Crystal & Space group & Case & Method & Calculated widest DOS gap near the Fermi level E$_F$ [eV] & Calculated HOMO-LUMO energy gap ΔE$_{HL}$ [eV] \\
\hline
delafossite CuAlO$_2$ & R$\bar{3}$m & $\mathrm{Au_{Al}}$, sublattice concentration 1/7 & DFT (PBE) & 0.911 & 0.406 \\